NiVCl₆ (space group R3, rhombohedral) was studied in PBE+U+D3, where its static εr equals 7.7.
Within r²SCAN, Ra₂HfO₄ (space group I4/mmm, tetragonal) is found to have a static εr of 27.7.
Within PBE+U, BeFeF₄ (space group I4̄, tetragonal) is found to have a static εr of 4.6.
CsCl-type TlI (space group Pm-3m) was studied in r²SCAN+rVV10, where its static εr equals 40.6. Measurements on it find a static permittivity of 29.6 (cubic, 293 K, at 10 kHz).
Ca₂Zr₃O₈ (space group Pm, monoclinic) was studied in r²SCAN, where its static εr equals 30.9.
KScP₂O₇ (space group P312, trigonal) was studied in r²SCAN, where its static εr equals 7.4.
Within r²SCAN+rVV10, MgIn₂Se₄ (space group I4̄2m, tetragonal) is found to have a static εr of 9.2.
Within HSE, LiAl(CO₃)₂ (space group R3̄, rhombohedral) is found to have a static εr of 8.5.
Within r²SCAN, Li₂ZnSi₄ (space group I4̄, tetragonal) is found to have a static εr of 18.1.
Within r²SCAN+rVV10, L-SbOF is found to have a static εr of 19.2.
LiGeP (space group P63mc) was studied in r²SCAN+rVV10, where its static εr equals 21.1.
Within r²SCAN, LiTaO₂ (space group P6₃/mmc, hexagonal) is found to have a static εr of 14.1.
Within r²SCAN, Sr2LuTaO6 (space group P21/c) is found to have a static εr of 27.1.
Within PBE+U, α-Sr₂CrO₄ is found to have a static εr of 31.0.
Cs₂LiInF₆ (space group Fm3̄m, cubic) was studied in r²SCAN, where its static εr equals 12.8.
Ba₂CuO₂Cl (space group R3m, rhombohedral) was studied in r²SCAN+rVV10, where its static εr equals 8.3.
Within r²SCAN, Rb₂Sr(O₂)₂ (space group I4̄2d, tetragonal) is found to have a static εr of 6.5.
Li2FeO3 (space group Cc) was studied in PBEsol+U, where its static εr equals 32.4.
NaZnP (space group P4/nmm) was studied in r²SCAN+rVV10, where its static εr equals 15.1.
Within r²SCAN, Be₄In₃Al₅S₁₆ (space group Pm, monoclinic) is found to have a static εr of 12.9.
Cs₃(OH)₃·2H₂O (space group Amm2, orthorhombic) was studied in r²SCAN+rVV10, where its static εr equals 9.8.
H₃₀Si₁₄C₆O₂₅ (space group P1, triclinic) was studied in r²SCAN+rVV10, where its static εr equals 2.7.
Within r²SCAN, LiGe2N3 (space group Cmc21) is found to have a static εr of 9.1.
CdCl2-type NiCl₂ was studied in PBE+U+D3, where its static εr equals 5.7.